Pb3Hf2SnO9 (P3m1); PBEsol; Debye temperature from elastic constants: 347.0 K
MgHg2Te3 (Imm2, no. 44); PBEsol; Debye temperature from elastic constants: 144.8 K
CaLaAuCu (P3m1, no. 156); PBEsol; Debye temperature from elastic constants: 198.8 K
Mg2ZrIn (P4/mmm, no. 123); PBEsol; Debye temperature from elastic constants: 366.7 K
ordered Ge0.5Si0.5O2 (Cmmm, no. 65); r²SCAN; Debye temperature from elastic constants: 943.3 K
InGaBAlAs4 (Pm); PET-OMAD-S (machine-learned potential); Debye temperature from elastic constants: 320.2 K
MgPb2S3 (Immm); PBEsol; Debye temperature from elastic constants: 255.1 K
Mg2ScTaO6 (R3, no. 146); PBEsol; Debye temperature from elastic constants: 592.2 K
Sc2Te3 (Immm); r²SCAN; Debye temperature from elastic constants: 238.3 K
ZrTiV2N4 (Pmmm, no. 47); PBEsol; Debye temperature from elastic constants: 803.0 K
α-SnS, pressurized to 1.5 GPa; PBEsol; Debye temperature from elastic constants: 263.7 K; vs experimental value: SnS (Pnma) at ambient pressure: Debye temperature 198 K (from elastic constants, ultrasonic pulse echo)
LaPtSb (P3m1, no. 156); PBEsol; Debye temperature from elastic constants: 207.8 K